When KGe2VO6 (No. 15) is calculated with r2SCAN+U, the volume is 12.5 Å³ per atom.
We ran r2SCANh on SnPbBe2P4 (No. 82) and found that its volume is 20.2 Å³ per atom.
When Ca7SrGe16O40 (No. 5) is calculated with HSE06, the volume is 11.5 Å³ per atom.
We ran r²SCAN on Pt3Nb13 (No. 38) and found that its volume is 17.4 Å³ per atom.